First-principles data

Crystal, Space group, System, Functional, Result
TaNbIr10, C2/m, -, PET-MAD-S 1.6 (machine-learned potential), B0 267 GPa
Ru2FeCrTa2, C2/m, under uniaxial strain of +1.5% in the [100] direction, PBEsol, V/N 14.1 Å³/atom